Computed values

* BaCaZnIn (F$\bar{4}$3m, #216): PBEsol N(E) within ~0.4 eV of E$_{F}$ 0.727 states/eV per atom
* Sr$_{2}$Rh$_{4}$ZnSn$_{3}$ (P$\bar{4}$m2, #115), neutral Zn-on-Sn antisite defect ($\mathrm{Zn_{Sn}}$) (4-fold site), 30-atom cell: PBEsol N(E) within ~0.4 eV of E$_{F}$ 0.443 states/eV per atom
* HfZrN (P3m1), O substituting for N, 1 in 9: r2SCAN N(E) within ~0.4 eV of E$_{F}$ 0.643 states/eV per atom
* Ba$_{3}$LaTi$_{4}$O$_{12}$ (P4/mmm, #123): HSE06 N(E) within ~0.4 eV of E$_{F}$ 0.169 states/eV per atom
* Nb$_{2}$V$_{3}$Rh (P6$_{3}$/mmc, #194): HSE06 N(E) within ~0.4 eV of E$_{F}$ 0.694 states/eV per atom
* LiUFe$_{4}$P$_{4}$ (Cmmm, #65): PBEsol N(E) within ~0.4 eV of E$_{F}$ 0.880 states/eV per atom
* CaLa$_{3}$Se$_{4}$ (Pm$\bar{3}$m, #221), neutral Se-on-Ca antisite defect ($\mathrm{Se_{Ca}}$), 32-atom cell: r2SCAN N(E) within ~0.4 eV of E$_{F}$ 0.352 states/eV per atom
* BaHf$_{4}$S$_{8}$ (R$\bar{3}$m, #166): optPBE-vdW N(E) within ~0.4 eV of E$_{F}$ 0.349 states/eV per atom
* ZrTi$_{3}$Mn$_{2}$ (P4/mmm, #123): HISS N(E) within ~0.4 eV of E$_{F}$ 0.545 states/eV per atom
* TiTe$_{3}$ (P2$_{1}$/m, #11): r2SCAN N(E) within ~0.4 eV of E$_{F}$ 0.336 states/eV per atom
* CaCo$_{5}$Zn$_{7}$ (C2, #5), neutral Zn-on-Co antisite defect ($\mathrm{Zn_{Co}}$) (next to 4 Co and 6 Zn), 26-atom cell: r2SCAN N(E) within ~0.4 eV of E$_{F}$ 0.419 states/eV per atom, spin polarisation near the Fermi level -16.99 %, total spin magnetic moment of the cell 12.61 μB, max. atomic spin moment m$_{s}$ 1.835 μB
* rock-salt ScSe, substitutional C on the Se site ($\mathrm{C_{Se}}$), 1 in 16: r2SCAN+SOC N(E) within ~0.4 eV of E$_{F}$ 0.589 states/eV per atom
* A15 Ta3Au (Pm-3n), Sc substituting for Ta, 16.7% Sc: LDA N(E) within ~0.4 eV of E$_{F}$ 0.834 states/eV per atom
* Ru$_{4}$Co$_{3}$Ir$_{5}$ (C2, #5): r2SCAN+rVV10 N(E) within ~0.4 eV of E$_{F}$ 1.022 states/eV per atom, spin polarisation near the Fermi level -12.42 %, max. atomic spin moment m$_{s}$ 1.709 μB
* TiIrO$_{4}$ (I4$_{1}$md, #109): LDA N(E) within ~0.4 eV of E$_{F}$ 0.431 states/eV per atom
* La$_{2}$Au$_{3}$ (I4/mmm, #139), substitutional Pt on the Au site ($\mathrm{Pt_{Au}}$) (next to 6 Au and 8 La), 1 in 15: N12 N(E) within ~0.4 eV of E$_{F}$ 0.724 states/eV per atom